[r2SCAN+rVV10 on rev-vdW-DF2 geometries] (111) face of bare nickel, ordered monolayer of the alkyne C10H18 (R-C≡CH → RCC* + ½ H2, R = octyl), molecular coverage 4.81 nm⁻², 1 per periodic cell (remark: not checked against measurements; uncertain by about 0.2 μB): change in the ferromagnetic slab's spin moment on coating = -1.0 μB per molecule